HSE06 run on Ca4 O5 Sn1 (I4) finished: theoretical least direct gap = 3.84 eV, theoretical band gap with spin-orbit coupling = 2.89 eV
r²SCAN run on CaCuVO4(OH) (P212121) finished: density = 3.92 g/cm³, energy above competing phases = -16 meV/atom, cohesive energy = 5.23 eV/atom [measured: density 3.82 g/cm³ (tangeite)]
r2SCAN, from the optical spectrum run on hexagonal Y3Si5 finished: plasma energy of the free electrons = 3.27 eV
HSE06+D3 run on Pb1 S1 (Pnma) finished: theoretical least direct gap = 1.70 eV, density = 7.97 g/cm³, energy above competing phases = 13 meV/atom [measured: Pb1 S1 (Fm-3m): density 7.5 g/cm³ (300 K); Pb1 S1 (rocksalt, Fm-3m): smallest direct gap 0.41 eV (300 K, direct)]
the Boltzmann equation for a metal (on r2SCAN's electron-phonon coupling, with PBEsol's spin-orbit correction) run on Ac2MgCd3Al4 (P-4m2), spin-orbit: if heavy finished: phonon-limited resistivity at 300 K in r2SCAN, with any correction for spin-orbit coupling = 16.05 μΩ cm, phonon-limited resistivity at 300 K along the best direction in r2SCAN, with any correction for spin-orbit coupling = 14.01 μΩ cm, ratio of the highest to the lowest resistivity by direction in r2SCAN, with any correction for spin-orbit coupling = 1.62, mean free path of electrons at 300 K in r2SCAN, with any correction for spin-orbit coupling = 15.6 nm, Drude lifetime of the electrons at 300 K in r2SCAN, with any correction for spin-orbit coupling = 18.0 fs, resistivity at 300 K of a square wire 8 nm wide in r2SCAN, with any correction for spin-orbit coupling = 41.2 μΩ cm
r2SCAN+DMFT at 600 K with a fixed double counting run on Fe6GeTe6S2 (C222) finished: resistivity's change with a tenth of the assumed scattering rate = 62 %
revTPSS run on Al4 Zn1 (I4/m) finished: volume = 15.8 Å³ per atom
r²SCAN run on Nb1 Ti1 (Cmmm), (1 1 1) face finished: surface energy = 2.04 J/m²
HSE06 run on Ge1 Te1 (R-3m) finished: theoretical band gap = 0.00 eV [measured: Ge1 Te1 (amorphous): optical gap 0.7 eV (amorphous)]
r²SCAN run on Mo4 Re1 Si3 (I4/mcm), (2 1 1) face finished: surface energy = 2.49 J/m²
PBE0 run on Lu4HfO8 (Cmc21) finished: formation energy = -3.66 eV per atom
r2SCAN, static, by perturbation theory run on γ-NaAsSe2 (Pc) finished: largest static d for like polarisations = 176.58 pm/V, powder-averaged static d = 76.32 pm/V
AMSET (on r2SCAN's bands) run on B3 Na1 Si1 (R-3m), wavelength: 355, thickness: 2000, diameter: 50, bias: 3, gap: HSE06, bands: semilocal, shift: -0.2 (remark: with an input set by hand) finished: mobility of electrons in the photodiode = 27.6 cm²/(V s), mobility of holes in the photodiode = 51.1 cm²/(V s)
r²SCAN run on Al1 Ba1 O6 Ti1 Y1 (Cm), (1 1 -2) face finished: surface energy = 1.26 J/m²
r²SCAN run on SrHf15O31 (P1) finished: shear modulus = 87 GPa, Young's modulus = 227 GPa
full matrix elements in PBEsol, on HSE06's bands run on B3 C1 Na1 (Pnma), carriers: electrons finished: electron mobility from full matrix elements = 77 cm²/(V s)
r2SCAN+rVV10 run on Bi7 Te1 (P-3m1) finished: mean ε2 of the transitions between bands from 800 to 2500 nm = 55.6, mean absorption of a small sphere in water from 700 to 1350 nm = 2.2 μm² per μm³, mean absorption of a small sphere in water from 400 to 700 nm = 7.1 μm² per μm³
r²SCAN run on SrAs2O6 (P-31m) finished: volume = 12.5 Å³ per atom
r2SCAN+U run on Cs1 K2 Mo6 Na3 O12 (P-3m1) finished: net magnetic moment = 0.00 μB per atom
r2SCAN+U run on Na3MnF6 (P21/c) finished: formation energy = -2.95 eV per atom
r2SCAN+rVV10 run on As4 Be1 In6 Se4 (P-42m), (1 0 2) face finished: surface energy = 0.64 J/m²
HSE06 run on Ba2GeO3(TeO3) (P212121) finished: formation energy = -2.15 eV per atom
HSE06 run on Ge1 Na1 O4 Rh1 (P2_1/m) finished: theoretical band gap = 3.68 eV
r²SCAN run on O2 S1 Sc2 (P6_3/mmc) finished: formation energy = -3.33 eV per atom [measured: formation enthalpy -1828 kJ/mol (hexagonal, 298 K)]